Li5SbO5 [C2/m], +1.5% uniaxial strain along [001] by PBE -> electron band mass 0.52 m_0
AlGaSc2N4 [Cm], ε_biax = -1.5% in the (001) plane by PBE -> strain energy E_s 6.108 meV atom⁻¹, direction-averaged in-plane stress σ_ip (positive for tension) -6.258 GPa